{"formula": "CaSnSe2", "sg": "P4/mmm", "xc": "BEEF-vdW", "remark": "doubtful: the cell and its end members may not have kept one structure", "formation energy referenced to the Fm-3m phases of SnSe and CaSe [meV atom⁻¹]": 12.95}